{"formula": "underdense amorphous InGaZnO₄ of density 4.75 g/cm³", "case": "O atom (neighbours Ga at 1.77 Å (which has 4 O), Zn at 2.03 Å (4 O), In at 2.14 Å (5 O)), defect-free, quenched sample 3, 1 eV broadening, energy scale calibrated to ZnO's measured peak", "xc": "r2SCAN with a full core hole", "remark": "such values missed their lab check; a learned potential made the glass", "photon energy at which the O K-edge absorption cross section first reaches 0.25 Mb [eV]": 531.71, "center of gravity of the O K-edge absorption from 528 to 548 eV [eV]": 538.46, "energy of the 1st of 3 peaks in the oxygen K-edge X-ray absorption spectrum [eV]": 533.9, "O K-edge photoabsorption peak location (no. 2 of 3) [eV]": 536.2, "O K-edge XAS peak energy E_peak (3rd of 3) [eV]": 543.2}